First-principles data

Mg4Te3S [Pmn21], electrons in the conduction band by r2SCAN + SOC → thermopower at 300 K for a doping level of 1e+18 cm⁻³ -302 μV/K, thermopower at 300 K for a doping level of 1e+19 cm⁻³ -127 μV/K, thermopower at 300 K for a doping level of 1e+20 cm⁻³ -35 μV/K
VAgF6 [P42/mcm], positive charge carriers (holes) by r2SCAN + SOC (remark: The undoped crystal's own electrons and holes change the coefficient by 10 μV/K or more up to 10¹⁹ per cm³ at 900 K, and the second set's often at heavier doping and lower temperature too. Those values hang on the gap, and on giving electrons and holes the same relaxation time. r2SCAN usually makes a gap too narrow. HSE06 gives these bands a gap of 2.40 eV; The holes are so heavy that they may hop rather than move in bands, which the calculation assumes) → thermopower at 300 K for a doping level of 1e+18 cm⁻³ 738 μV/K, thermopower at 300 K for a doping level of 1e+19 cm⁻³ 540 μV/K, thermopower at 300 K for a doping level of 1e+20 cm⁻³ 345 μV/K, thermopower at 300 K for a doping level of 1e+21 cm⁻³ 163 μV/K
Zn6La2Ge3 [P-62m], positive charge carriers (holes) by r2SCAN + SOC (remark: The undoped crystal's own electrons and holes change the coefficient by 10 μV/K or more up to 10²⁰ per cm³ at 300 K, up to 10²⁰ at 600 K and up to 10²¹ at 900 K, and the second set's often at heavier doping and lower temperature too. Those values, of which some even have their sign reversed, hang on the overlap, and on giving electrons and holes the same relaxation time. r2SCAN can close a real gap. HSE06 gives these bands no gap) → thermopower at 300 K for a doping level of 1e+18 cm⁻³ -37 μV/K, thermopower at 300 K for a doping level of 1e+19 cm⁻³ -37 μV/K, thermopower at 300 K for a doping level of 1e+20 cm⁻³ -32 μV/K, thermopower at 300 K for a doping level of 1e+21 cm⁻³ 38 μV/K
ScAgF4 [P21/c], electrons in the conduction band by HSE06 + SOC → thermopower at 300 K for a doping level of 1e+18 cm⁻³ -435 μV/K, thermopower at 300 K for a doping level of 1e+19 cm⁻³ -242 μV/K, thermopower at 300 K for a doping level of 1e+20 cm⁻³ -85 μV/K
In2Ba3O5Te [P4/mmm], positive charge carriers (holes) by r2SCAN + SOC (remark: The undoped crystal's own electrons and holes change the coefficient by 10 μV/K or more up to 10¹⁹ per cm³ at 300 K, up to 10²⁰ at 600 K and up to 10²⁰ at 900 K, and the second set's often at heavier doping and lower temperature too. Those values, of which some even have their sign reversed, hang on the gap, and on giving electrons and holes the same relaxation time. r2SCAN usually makes a gap too narrow. HSE06 gives these bands a gap of 0.42 eV) → thermopower at 300 K for a doping level of 1e+18 cm⁻³ -42 μV/K, thermopower at 300 K for a doping level of 1e+19 cm⁻³ 99 μV/K, thermopower at 300 K for a doping level of 1e+20 cm⁻³ 105 μV/K, thermopower at 300 K for a doping level of 1e+21 cm⁻³ 69 μV/K
Pr2O2Te [I4/mmm], positive charge carriers (holes) by hybrid DFT (HSE06) → thermopower at 300 K for a doping level of 1e+18 cm⁻³ 625 μV/K, thermopower at 300 K for a doping level of 1e+19 cm⁻³ 428 μV/K, thermopower at 300 K for a doping level of 1e+20 cm⁻³ 235 μV/K, thermopower at 300 K for a doping level of 1e+21 cm⁻³ 74 μV/K
CsOH [Pnma], positive charge carriers (holes) by HSE06 + SOC → thermopower at 300 K for a doping level of 1e+18 cm⁻³ 808 μV/K, thermopower at 300 K for a doping level of 1e+19 cm⁻³ 609 μV/K, thermopower at 300 K for a doping level of 1e+20 cm⁻³ 412 μV/K, thermopower at 300 K for a doping level of 1e+21 cm⁻³ 224 μV/K
SnGe7Te8 [R3m], positive charge carriers (holes) by r2SCAN + SOC (remark: The undoped crystal's own electrons and holes change the coefficient by 10 μV/K or more up to 10¹⁸ per cm³ at 600 K and up to 10¹⁹ at 900 K, and the second set's often at heavier doping and lower temperature too. Those values hang on the gap, and on giving electrons and holes the same relaxation time. r2SCAN usually makes a gap too narrow. HSE06 gives these bands a gap of 0.53 eV) → thermopower at 300 K for a doping level of 1e+18 cm⁻³ 416 μV/K, thermopower at 300 K for a doping level of 1e+19 cm⁻³ 255 μV/K, thermopower at 300 K for a doping level of 1e+20 cm⁻³ 116 μV/K, thermopower at 300 K for a doping level of 1e+21 cm⁻³ 24 μV/K